the dissociation of adsorbed CH3CH2I into adsorbed CH3CHI and H on F-precovered Mo(110) (10.7 F atoms per nm²) (lateral cell area: 1.12 nm²) was studied in rev-vdW-DF2 (remark: the layer has a lower arrangement that the search missed; the layer rearranges into a higher form than its reference, and a lower one may exist), where its length of the breaking C-H bond in the transition state equals 1.47 angstrom, its magnitude of the imaginary frequency at the transition state in the rigid-slab approximation equals 716 1/cm, its net Bader charge on the adsorbate in the activated complex equals -0.14 e and its zero-point energy correction to the forward activation energy equals -0.15 eV.
Within r²SCAN+rVV10, a 4-atom Pd cluster on Ag(111) (remark: this method missed its lab check; reactions weren't searched for, so a lower one may exist) is found to have an energy of a surface-bond-breaking form relative to the ground-state intact form of -0.33 eV.
A Zn atom (bonded to 4 O at 1.91 to 2.00 Å) in amorphous multicomponent oxide with In, Ga and Zn cations in a mole ratio of 1:3:6 (undefected host, quenched structure no. 6) was studied in r²SCAN with semicore states (remark: such values missed their lab check; a learned potential made the glass; the sign means little, as η is near 1), where its ⁶⁷Zn quadrupolar coupling constant C_Q equals 11.6 MHz.
Se on As's site next to a vacancy of Ga in zinc-blende GaAs (F-43m) (charge 0, spin 1, about Cs symmetry, nucleus: Se with 3 Ga at 2.47 to 2.48 Å, part of the defect, 3.89 Å from the atom with the most spin) was studied in DD-PBE0 on HSE06 geometries (remark: the ground state is unsure; rough, as it's sensitive to the k-mesh; the isotropic part lacks core polarization), where its A_iso(⁷⁷Se) equals -1.96 MHz and its anisotropic ⁷⁷Se hyperfine coupling constant b (A∥ = a + 2b) equals 2.49 MHz.
An O atom (bonded to 4 Zn; 3.68 Å from the defect) at an O vacancy (charge +2; the missing O was bonded to 1 Ga and 3 Zn; nearest metals Ga at 1.8 Å, Zn at 2.2 Å, Zn at 2.3 Å, Zn at 2.3 Å and Zn at 3.1 Å) in amorphous Ga-Zn oxide (Ga:Zn = 1:2) was studied in r2SCAN (remark: such values missed their lab check; a learned potential made the glass), where its ¹⁷O quadrupole coupling C_Q (eQV_zz/h) equals -2.30 MHz and its electric field gradient asymmetry parameter equals 0.81.
MeCp-precovered Rh(211) (1.7 ligands/nm²) with adsorbed H2O (lateral cell area: 1.78 nm²) was studied in RPBE//rev-vdW-DF2 (remark: the same calculation in rev-vdW-DF2 missed its lab check on clean surfaces; the layer rearranges into a lower form than its reference), where its adsorption energy E_ads (negative = bound) equals -0.06 eV.
Within r²SCAN-D4/SMD//B3LYP-D4, aqueous Si-N scission of Si(NH2)F2-N(SiH3)2 (SiN cluster model) by 2 HF (3 additional explicit water molecules, 1 M preassociated etchant, associative pathway) (remark: this method missed its lab check) is found to have a TS4 Gibbs energy ΔG referenced to the separate reactants at 25 °C (Si–N bond rupture) of -74.8 kJ/mol and a Gibbs free energy change from the separated reactants to the product complex at 25 °C of -119.4 kJ/mol.
Within r²SCAN ΔSCF on HSE06 geometries, a Zn atom (bonded to 2 O at 1.91 to 1.93 Å and 1 N at 1.92 Å; bonded to the added N; 1.0 Å into the amorphous InGaZnO4 from the interface) at an O vacancy with 2 N in place of 2 O beside it (charge 0; 2.6 Å into the amorphous InGaZnO4 from the interface) in a stack of a-SiO2/a-InGaZnO4 stack (model 2) (remark: atoms' shifts narrowly missed their lab check; one small model of the interface; includes a wider rearrangement of the stack; atoms move off their sites) is found to have a Zn 2p chemical shift relative to the same atom in the absence of the defect of -0.37 eV.
N at the O position in monoclinic hafnium oxide (#14) (3-coordinated O site, defect charge +4, 1 unpaired electron, N off-centre in a vacancy–interstitial-like configuration, phonon scattering by free carriers omitted, defect density 1×10²⁰ cm⁻³) was studied in PBEsol (partly with r²SCAN force constants) + T-matrix and Boltzmann transport (remark: the same calculation in r2SCAN missed its lab check on dopants that give free carriers; the defect's scattering is probably a little low; leaves out scattering by the defect's spin or reorientation; the host's anharmonic force constants fit less well than usual), where its avg. phonon-defect relaxation rate 1/τ_def (f = 1.5 THz) equals 11 ns⁻¹, its avg. phonon-defect relaxation rate 1/τ_def (f = 2 THz) equals 35 ns⁻¹, its avg. phonon-defect relaxation rate 1/τ_def (f = 3 THz) equals 100 ns⁻¹, its avg. phonon-defect relaxation rate 1/τ_def (f = 4 THz) equals 130 ns⁻¹, its avg. phonon-defect relaxation rate 1/τ_def (f = 6 THz) equals 160 ns⁻¹ and its avg. phonon-defect relaxation rate 1/τ_def (f = 8 THz) equals 170 ns⁻¹.
Within HSE06, an N dangling bond (backed by three Al) near the interface of Al2O3 on Al0.25Ga0.75N(0001) (1.1 Å into the Al0.25Ga0.75N from interface 2, the N face, (000-1), of Al0.25Ga0.75N against Al2O3, total charge 0, reaction: N-H + H′2 → N-H′ + HH′) (remark: one path at one site in one model; not checked against measurements) is found to have a forward activation energy of 2.03 eV, a reverse reaction barrier of 2.03 eV and an energy change of the reaction (products minus reactants) of 0.00 eV.
Within r²SCAN+rVV10 on rev-vdW-DF2 geometries, an ordered monolayer of the phosphonic acid C7H9O3P (R-PO(OH)2 → RPO3H* + H*, R = benzyl, H* on a surface anion) on pristine α-Al2O3(0001) (remark: not checked against measurements; a small difference, which magnifies errors; at one density or more, protons moved, so the layer isn't quite the equation's product; at one density or more, the molecules pull a cation off the surface, and may etch it; at one density or more, includes a rearrangement of the surface) is found to have a differential reaction energy per molecule from 3.41 to 5.11 molecules/nm² (negative = favorable) of -2.7 eV.
the Mo vacancy at the Si-terminated C11b MoSi2(112) surface (outermost atoms shifted to the lowest-energy configuration found without enlarging the as-cut cell) was studied in r²SCAN + transition-state theory with r²SCAN vibrations (remark: this method missed its lab check on pure metals' adatoms; its lowest form is Si vacancy plus Mo vacancy plus Si adatom; a lower path may exist; a lower form of the defect may exist; may depend on the cell's size; uses lower magnetic states in which it wasn't relaxed; this form of the face wouldn't be stable in equilibrium; may not be converged with the cell's size), where its log₁₀ δD (surface mass transport, cm³/s, 100 °C, across [11-1], stoichiometric) equals -83.7, its log₁₀ δD (surface mass transport, cm³/s, 300 °C, across [11-1], stoichiometric) equals -57.0 and its log₁₀ δD (surface mass transport, cm³/s, 400 °C, across [11-1], stoichiometric) equals -49.6.